Simulation summary

crystal; case; functional; remark; average length of the stretching bonds [angstrom]
Al2O3(0001) (α phase, bare surface); "band of the C-H stretch of CH3 bonded to N (the 2nd highest in wavenumber of 3 such; 2 modes per cell) at the reacting site after the step SiMe3(NMe2) → SiMe3* + NMe2*, cell area 1.4 nm²"; rev-vdW-DF2; the product may have lower forms; 1.113
otherwise hydrogen-covered silicon (110) face; band of the antisymmetric N-H stretch of NH2 bonded to Si (one mode per cell) at the reacting site after the step NH3(g) → NH2* + H* (at two bonded surface atoms (bare Si and bare Si)), cell area 1.3 nm²; PBEsol; the product may have lower forms; 1.023
(101)-oriented alpha-cristobalite SiO2 with 4.9 Q3 Si-OH surface sites per nm²; "band of the Mo-O stretch of O bonded to Mo and Si (mixed with the Si-O stretch of O bonded to Mo and Si; one mode per cell) at the reacting site before the step O-MoCl4* + H2O + H2O → O-MoCl3(OH)* + HCl + H2O (earlier: MoCl5 binds at O-H and loses Cl as HCl), cell area 1.6 nm²"; PBEsol; -; 1.792
(0001) surface of β-Si3N4 bearing 6.0 NH2 and 6.0 NH per square nanometer; band of the antisymmetric Si-N stretch of NH bonded to two Si (one mode per cell) at the reacting site before the step N-H* + Hf(NMe2)4 → N-Hf(NMe2)3* + HNMe2, cell area 1.5 nm²; PBEsol; -; 1.718